With r²SCAN, we obtain for an isolated As impurity in NiCo3Si4 (space group Pm) a heat of solution of As of 0.47 eV, a heat of solution of As at saturation of 0.64 eV, a change of volume by one atom of As of 3.5 Å³ and an excess of the heat at saturation over that from the element of 0.17 eV. Calculations on a dilute As solute in CoNiSi2 (space group P21/m) with r²SCAN yield a heat of solution of As of 0.19 eV, a heat of solution of As at saturation of 0.35 eV, a change of volume by one atom of As of 2.9 Å³ and an excess of the heat at saturation over that from the element of 0.17 eV. With r²SCAN, we obtain for an isolated As impurity in CoMo3Ge8 (space group C2/m) a heat of solution of As of 0.24 eV, a heat of solution of As at saturation of 0.56 eV, a change of volume by one atom of As of 1.5 Å³ and an excess of the heat at saturation over that from the element of 0.31 eV. With r²SCAN, we obtain for an isolated As impurity in FeGe3 (space group P-1) a heat of solution of As of -0.08 eV, a heat of solution of As at saturation of 0.08 eV, a change of volume by one atom of As of 2.1 Å³ and an excess of the heat at saturation over that from the element of 0.15 eV.